DFT results

Q: What does MACE-MPA-0 (machine-learned potential) give for VMg5O6 in C2/m, monoclinic?
A: The bulk modulus is 146 GPa.